First-principles data

crystal  space group  functional  atomic volume [A^3/atom]
Cu2AgSr  R-3m, #166  MACE-MPA-0 (machine-learned potential)  22.4